First-principles data

Formula; Case; Method; Remark; Nearest-neighbor distance from the molecule's Hf to surface Ru [Å]; Nearest-neighbor distance from the molecule's N to surface Ru [Å]; Maximum Hf-N bond strain in the molecule on adsorption [%]; Total Bader charge of the adsorbed molecule [e]
bare Ru(0001) surface; (cyclopentadienyl)tris(dimethylamido)hafnium adsorbed, 1.01 nm² supercell; r²SCAN+rVV10; crowded by its periodic images; 3.00; 2.19; 7; -0.03